DFT results

| Compound | Space group | Case | Theory | Remark | Principal ¹⁷⁷Hf hyperfine value (smallest in size) [MHz] | Principal ¹⁷⁷Hf hyperfine value (middle in size) [MHz] | Principal ¹⁷⁷Hf hyperfine value (largest in size) [MHz] |
|---|---|---|---|---|---|---|---|
| monoclinic HfO2 | P21/c | Ti on Hf's site, charge -2, spin 1, about C1 symmetry, nucleus: Hf with 7 O at 2.04 to 2.28 Å, 3.38 Å from the atom with the most spin | HSE06 | hardly checked against measurements for such a metal; the isotropic part lacks core polarization | 2.42 | 2.59 | 2.71 |